When a nearest-neighbor O_C–Ge_Si pair in 4H-silicon carbide (4H polytype, charge +1, spin 1/2, on the hexagonal site of C and the quasi-cubic site of Si, about Cs symmetry, nucleus: Ge with 3 C at 1.93 Å, part of the defect and with the most spin) is calculated with r²SCAN on HSE06 geometries, the CQ(⁷³Ge) is -27.1 MHz and the net unpaired spin inside the atomic Voronoi polyhedron is 0.432 electrons. When gaseous SF2 (name: sulfur difluoride) is calculated with G0W0@ωB97X-D3(BJ)//ωB97X-D3(BJ) (remark: not checked against measurements), the binding energy of occupied level 8, counted from the highest, with levels of like energy grouped is 24.3 eV, the binding energy of occupied level 9, counted from the highest, with levels of like energy grouped is 38.2 eV and the binding energy of occupied level 10, counted from the highest, with levels of like energy grouped is 39.2 eV. We ran harmonic transition-state theory on r²SCAN+rVV10//rev-vdW-DF2 on the reaction CHCNH* → CHCN* + H* on Co/Si-terminated CoSi2(110) (remark: the same calculation in rev-vdW-DF2 missed its lab check on barriers) and found that its decadic logarithm of the forward rate coefficient in s⁻¹ at 200 °C is 5.2, its decadic logarithm of the forward rate coefficient in s⁻¹ at 300 °C is 6.6, its decadic logarithm of the forward rate coefficient in s⁻¹ at 400 °C is 7.6 and its common logarithm of the rate constant of the back reaction in s⁻¹ per site, at 300 °C and unit coverages is 3.6. When CH3CH2OH* → CH3CHOH* + H* on Ru(0001) precovered with 9.8 O/nm² (1.02 nm² cell) is calculated with optB88-vdW//rev-vdW-DF2 (remark: the same calculation in rev-vdW-DF2 missed its lab check on clean surfaces' barriers; the barrier may be too high, as the path starts above the reactants' lowest state), the forward barrier Ea,fwd, referenced to the adsorbed reactant is 1.30 eV, the transition-state energy relative to the separately adsorbed products is 0.40 eV and the ETS(covered) − ETS(clean), both relative to the gas phase is 0.17 eV. When the reaction Rh(C2H4)2(acac)* → Rh(C2H4)(acac)* + C2H4* on Rh(111) precovered with 10.2 Si per nm² (1.57 nm² cell, acac: acetylacetonate) is calculated with optB88-vdW//rev-vdW-DF2 (remark: the same calculation in rev-vdW-DF2 missed its lab check on clean surfaces' barriers; the surface itself rearranges; a bond is so stretched that an adsorbate may be little more than its pieces; an adsorbed state may be short-lived; no saddle was found on the path; further bonds break past the saddle), the ΔE_max of the proposed path vs. adsorbed reactant is 0.55 eV. We ran rev-vdW-DF2 on the step in which adsorbed CCHCHCHCHC and adsorbed O react to give adsorbed CCHCHCHCC and adsorbed OH on Ir(100) (remark: this method missed its lab check) and found that its reaction barrier referenced to the separately adsorbed reactants is 1.31 eV. We ran r²SCAN on HSE06 geometries on Si on Hf's site next to Si on Hf's site in monoclinic HfO2 (space group P21/c) (charge +1, spin 1/2, about C1 symmetry, nucleus: O with 1 Si at 1.75 Å and 2 Hf at 2.27 to 2.59 Å, with the most spin) (remark: in a test radical the isotropic part was over 25% off the all-electron value) and found that its ¹⁷O isotropic hyperfine coupling constant is -81.3 MHz and its anisotropic part b of the ¹⁷O hyperfine interaction (A∥ = a_iso + 2b) is -79.8 MHz. When an N dangling bond + H, backed by two Si, near the interface of Si3N4 on polar Al0.25Ga0.75N faces (3.3 Å into the amorphous Si3N4 from interface 1, the metal face, (0001), of Al0.25Ga0.75N against Si3N4) is calculated with DFT-r2SCAN (remark: one site in one model; a lower structure may be missing; not checked against measurements), the binding energy of H relative to an interstitial H 5.7 Å into the amorphous Si3N4, EF at the valence-band maximum of Al0.25Ga0.75N (positive = bound) is 0.87 eV. When Al(C2H5)3 adsorbed on Al/Rh-terminated RhAl(110) precovered with 3.0 PF3 per nm² (1.01 nm² cell) is calculated with r²SCAN+rVV10//rev-vdW-DF2 (remark: the same calculation in rev-vdW-DF2 missed its lab check on clean surfaces; a bond is so stretched that an adsorbate may be little more than its pieces; the layer rearranges into a higher form than its reference, and a lower one may exist; an adsorbed state may be short-lived; it may split as it lands), the adsorption energy, with more negative values meaning stronger binding is -1.30 eV and the adsorption energy relative to that on the clean surface (positive = destabilized) is 0.68 eV. We ran r²SCAN+rVV10 on polar orthorhombic (Pca21) ZrO2 with Ge on 6.25% of the cation sites and Sn on 6.25% of the cation sites (stress-free, one quasi-random Zr28Ge2Sn2O64 cell, single domain, axis 1 the long one and 3 along the polarization as counted from fluorite) (remark: not checked against measurements) and found that its film piezoelectric modulus d33,f under substrate clamping, along c is -7.84 pm/V. When a nearest-neighbor O_i–Ti_Zr pair in monoclinic zirconia (charge +1, C1 symmetry) is calculated with DFT-r2SCAN, the O-O bond distance at the defect site is 1.375 Å and the total spin magnetic moment is 1 μ_B. When oxygen interstitial close to the amorphous HfO2/amorphous InGa3Zn2O8 interface (3.4 Å into the amorphous HfO2 from interface 2, bonded to 2 Hf + 1 O at charge +2, bonded to 3 Hf at charge -2) is calculated with DFT-HSE06 (remark: one site in one model; the defect moves or rebonds away from this site; its depth differs with its charge), the net spin magnetic moment in charge state -2 is 0.00 μ_B, the shortest bond length of the O atom, to Hf, charge state -2 is 1.998 Å and the atomic charge of O in the intrinsic atomic orbital basis, charge state -2 is -0.76 e. When the gas-phase ligand exchange Ta(N(CH3)2)5 + SiH2Cl2 → Ta(N(CH3)2)4Cl + SiH2ClN(CH3)2 is calculated with transition-state theory with Eckart tunneling on ωB97M-V//ωB97X-D3(BJ) (remark: not checked against measurements; overstated, as the saddle lies below the reactants), the log10 of the high-pressure-limit rate constant (cm³ molecule⁻¹ s⁻¹) at 100 °C is -17.7, the log10 of the high-pressure-limit rate constant (cm³ molecule⁻¹ s⁻¹) at 200 °C is -17.5, the log10 of the high-pressure-limit rate constant (cm³ molecule⁻¹ s⁻¹) at 300 °C is -17.3 and the log10 of the high-pressure-limit rate constant (cm³ molecule⁻¹ s⁻¹) at 400 °C is -17.1. When CuBe (space group Pm-3m) (in shear on (110) along [1-11], other stresses relaxed) is calculated with RPBE (remark: not checked against measurements), the engineering shear strain at peak shear stress is 26.2 %. We ran DFT-PBEsol on a single N adatom on bare anatase TiO2(101) (remark: not checked against measurements) and found that its atomic adsorption energy with respect to the isolated atom (negative means binding) is -2.903 eV. We ran r²SCAN+rVV10 on a wurtzite Al0.67Sc0.33N(0001) thin-film capacitor with its top and bottom Al(111) electrodes shorted together (8 cation planes thick, ordered alloy with zigzag chains of the rarer cation, fcc Al strained to fit the film, abrupt single-domain model, polarized from bottom to top, with one N vacancy in the layer of cation plane 7 from the bottom, one per 55 Å², neutral cell) (remark: not checked against measurements; an electrode reconstructed) and found that its ΔE_vac (ref. N2, 0 K, uncorrected) is 4.71 eV, its Bader electron transfer ΔN (defect → bottom-electrode atoms) is 0.13 and its number of electrons donated by the defect to the top electrode's own atoms (Bader analysis) is 0.15. When a nearest-neighbor O_i–F_i pair in diamond-cubic germanium (space group Fd-3m, no. 227) (at the measured lattice, charge +1, Cs symmetry, local vibrational mode: the highest of 4, an asymmetric Ge-O-Ge stretch) is calculated with DFT-r2SCAN, the harmonic vibrational frequency is 768 1/cm, the harmonic mode frequency ω (64-site supercell, Brillouin zone sampled at one point) is 759 1/cm and the harmonic wavenumber after ¹⁶O → ¹⁸O isotopic substitution of the defect's oxygen is 729 1/cm. When the Ar_i defect in ordered Sc0.125Al0.875N (space group Cm, no. 8) (an ordered alloy, with the pure elements as reservoirs) is calculated with DFT-HSE06 (remark: a lower state may be missing; the guest may have taken a host atom's site; not checked against measurements), the energy of formation for net charge +3 with the electron chemical potential at the VBM is 4.09 eV and the energy of formation for net charge +2 with the electron chemical potential at the VBM is 5.34 eV. When a Ga atom (neighbours O at 1.94, 1.95, 1.99 and 2.01 Å; H at 1.65 Å; nearest metal Ga at 2.97 Å; 1.65 Å from the defect) at an O vacancy holding one H (charge 0; as H on metal; the missing O was bonded to 2 In and 1 Ga; nearest metals Ga at 1.8 Å, In at 2.4 Å, In at 2.5 Å, Ga at 3.1 Å and Zn at 3.2 Å) in amorphous In-Ga-Zn oxide (In:Ga:Zn = 3:1:2) is calculated with LAK on r²SCAN geometries (remark: not checked against measurements; a learned potential made the glass; it may ionize in a larger cell; the isotropic part lacks core polarization; this form is never the stable one in HSE06), the ⁶⁹Ga isotropic hyperfine coupling constant is 229 MHz, the ⁶⁹Ga principal HFCC (smallest in magnitude) is 214 MHz, the gallium-69 principal hyperfine parameter A of intermediate magnitude is 215 MHz and the principal ⁶⁹Ga HFCC (largest in magnitude) is 258 MHz. We ran ωB97X-D3(BJ) on the TS of the protolysis SiCl2I2(g) + HI(g) → SiClI3(g) + HCl(g) (singlet path) and found that its bond-forming H···Cl distance is 1.42 Å and its MBO(H···Cl) for the bond being formed is 0.64. When an O atom (bonded to 1 In and 3 Zn; to 2 In and 3 Zn without the defect; 2.66 Å from the defect) at an O vacancy holding one H (charge +1; as H on metal; the missing O was bonded to 4 Zn; nearest metals Zn at 1.9 Å, Zn at 1.9 Å, Zn at 2.1 Å, Zn at 2.6 Å and Zn at 3.2 Å) in amorphous indium zinc oxide with an atomic In:Zn ratio of 1:5 is calculated with DFT-r2SCAN (remark: not checked against measurements; a learned potential made the glass; without the cell's charged background, about 0.2 eV higher per unit of positive charge; with the core hole its sign may differ), the initial-state contribution to the O 1s binding energy shift from the average over O atoms in the defect-free film is 0.21 eV and the change in the atom's initial-state O 1s binding energy on introducing the defect is 0.17 eV. We ran HSE06 on r²SCAN+rVV10 geometries on anion-substituted WZ AlN ([As] = 4.17% of anions) (stress-free, Al48N46As2 cell, uniform polarization reversal through the layered hexagonal structure) and found that its calculated band gap (at the transition state) is 3.5 eV. When the B_S defect in ordered GeSe0.25S0.75 (space group P-1, no. 2) (an ordered alloy, on the 2i site with 3 Ge neighbours at a mean 2.43 Å) is calculated with DD-RSH-CAM (remark: this charge state isn't settled), the minimum B–Ge interatomic distance in charge state -1 is 2.09 Å, the B displacement from the ideal lattice site, charge state -1 is 0.26 Å, the minimum B–Ge interatomic distance in charge state -3 is 2.10 Å and the B displacement from the ideal lattice site, charge state -3 is 0.19 Å. We ran RPBE on Si_2O≡Si dangling bond near the Si(001)/HfO2 interface (0.6 Å into the Si from interface 2, the lower (001) face of Si against HfO2, total charge 0, reaction: Si• + H2O → Si-OH + H) (remark: one path at one site in one model; the released atom ends up bonded, not free; more than one step, with one saddle converged; not checked against measurements) and found that its energy at the top of the minimum-energy path relative to the unreacted neutral dangling bond and isolated H2O is 1.01 eV. We ran optB88-vdW//rev-vdW-DF2 on SiH3N(CH3)2* → SiH2N(CH3)2* + H* over Ni-terminated δ-Ni2Si(100) (axes b < a < c) in the presence of 13.4 Si per nm² (1.05 nm² cell) (remark: the same calculation in rev-vdW-DF2 missed its lab check on clean surfaces' barriers; the surface itself rearranges) and found that its forward barrier Ea,fwd, referenced to the adsorbed reactant is 0.57 eV and its transition-state level on the energy profile, with the gas-phase reactant as zero is -0.39 eV. We ran TASK on a near-interface Ga dangling bond (three N neighbours) with an extra F, Si3N4 on polar-face GaN (0.6 Å into the GaN from interface 1, the Ga face, (0001), of GaN against Si3N4) (remark: one site in one model; a metastable level in HSE06; the glass itself may hold the carrier; a lower structure may be missing; the passivant also bonds to other atoms; the carrier is trapped on other atoms nearby; the same calculation in HSE06 missed its lab check) and found that its (+1/0) charge transition level above the VBM of GaN is 0.18 eV. We ran HSE06 on r²SCAN geometries on an O atom (bonded to 1 Ga and 2 Zn; 3.84 Å from the defect) at interstitial H (charge -1; as H on metal; nearest metals Zn at 1.6 Å, Ga at 1.8 Å, Zn at 2.4 Å, Ga at 3.0 Å and Zn at 3.1 Å) in amorphous Ga-Zn oxide (Ga:Zn = 1:1) (remark: such values missed their lab check; a learned potential made the glass; usually not the lowest form at this charge; the sign means little, as η is near 1) and found that its C_Q(¹⁷O) is -3.81 MHz. When Sb migration by the vacancy mechanism in Cu (space group Fm-3m) (on Cu's site, paired with a vacancy of Cu) is calculated with optB86b-vdW on r²SCAN geometries (remark: not checked against measurements), the activation energy for migration in three dimensions is 0.82 eV, the E_saddle,max (solute hops) − E_min (solute–vacancy pair) is 0.46 eV and the Eb(solute–vacancy), with Eb > 0 for attraction is 0.41 eV. When the band of the in-plane vibration of H bonded to three Mo (the higher in wavenumber of 2 such; one mode per cell) at the reacting site before the step NMe2* + H* → HNMe2 (earlier: HNMe2 dissociates at a bond to H) on clean Mo(110) surface (1.1 nm² cell) is calculated with DFT-PBEsol (remark: such values missed their lab check in r2SCAN+rVV10), the harmonic frequency is 847 1/cm. When N_O defect near the interface between amorphous SiO2 and the amorphous InGaZnO4 beneath it (2.5 Å into the amorphous InGaZnO4 from interface 1, at a site bonded to 1 Ga + 1 In + 1 Zn) is calculated with DFT-r2SCAN (remark: one site in one model; a metastable level in HSE06; the glass itself may hold the carrier; a nearby site is lower; a lower state of another sort isn't counted; includes a wider rearrangement of the stack; not converged with the cell's size; an unsure charge correction; its depth differs with its charge; the same calculation in HSE06 missed its lab check), the +5/+4 trap level above the valence band edge of amorphous InGaZnO4 is 1.03 eV. We ran DFT-r2SCAN on Os in solid solution in niobium (Nb) (space group Im-3m, no. 229) (remark: this method missed its lab check on differences between solutes) and found that its equilibrium activation energy for diffusion by the vacancy mechanism, relative to its most stable site is 4.67 eV. When Ge(SiH3)3-H + CH3CO3H + HF in water, oxidation at the Ge-H bond (cluster model of SiGe) (3 further explicit waters, etchant at 1 mol/L, its parts already together, one-step oxidation) is calculated with ωB97M-V/SMD//B3LYP-D4 (remark: this method missed its lab check; B3LYP-D4 and ωB97M-V disagree, so the saddle may be misplaced; probably too high, as this functional overestimates saddles with a long O-O bond; ωB97M-V's barriers for Ge and SiGe are far above those from measured etch rates), the electronic part (gas phase) of the Gibbs activation barrier at 25 °C is 80.8 kJ mol⁻¹, the implicit solvation term in ΔG‡ (25 °C) is 1.4 kJ mol⁻¹, the ZPE correction to the activation free energy at 25 °C is -6.3 kJ mol⁻¹, the thermal contribution to the activation enthalpy (excluding zero-point energy) at 25 °C is 2.8 kJ mol⁻¹ and the −TΔS contribution to ΔG‡ at 25 °C is 48.6 kJ mol⁻¹.